Calculated properties

Formula; Symmetry; System; Theory; Result
TiGaGe; Cmcm; -; r2SCAN+rVV10; E_form -0.48 eV atom⁻¹
Mn2BeB2; Cmmm; -; DFT (r2SCAN); total magnetic moment per atom 0.00 μ_B/atom
InSbTe3; R3m; -; r2SCAN+rVV10; bulk modulus K 30 GPa
LaMoO4; C2/c; (010) surface; r2SCAN+rVV10; γ_surf 0.90 J m⁻²